{"compound": "1L WS₂ covered by amorphous HfO₂", "system": "W atom (bonded to 5 S at 2.37 to 2.42 Å; 2.4 Å from the defect's centre; 3.0 Å into the monolayer WS2 from the other interface) at an S vacancy (charge -1; spin moment 1 μB; 1.5 Å into the monolayer WS2 from the interface) in a stack", "method": "HSE06 ΔSCF on HSE06+D3(BJ) geometries", "remark": "atoms' shifts narrowly missed their lab check; one small model of the interface; the mean of any spin-split line", "W 4f binding energy shift with respect to the same atom without the defect [eV]": -0.89}
{"compound": "amorphous HfO2 on monolayer WSe2", "system": "W atom (bonded to 5 Se at 2.49 to 2.53 Å and 2 W at 3.08 Å; 2.5 Å from the defect's centre; 3.2 Å into the monolayer WSe2 from the other interface) at a Se vacancy (charge 0; 1.6 Å into the monolayer WSe2 from the interface) in a stack", "method": "PBEsol ΔSCF on HSE06+D3(BJ) geometries", "remark": "atoms' shifts narrowly missed their lab check; one small model of the interface", "W 4f binding energy shift with respect to the same atom without the defect [eV]": 0.01, "initial-state component of the W 4f CLS vs. the same atom in the defect-free cell [eV]": 0.05, "core-hole screening contribution to the W 4f shift with respect to the same atom in the absence of the defect [eV]": -0.04}
{"compound": "monoclinic HfO₂", "space_group": "P2₁/c", "system": "lutetium–tungsten complex (Lu_Hf–W_Hf), charge +1, atom: W with 7 O at 1.86 to 2.21 Å, part of the defect", "method": "r2SCAN ΔSCF", "remark": "such values missed their lab check, which had only other elements", "ΔE_B(W 4f) relative to W_Hf (q = +2) [eV]": -0.27, "initial-state component of the W 4f XPS chemical shift, referenced to tungsten substituting for hafnium in the +2 charge state [eV]": -0.28, "final-state screening term in ΔE_B(W 4f) relative to W_Hf(q = +2) [eV]": 0.01}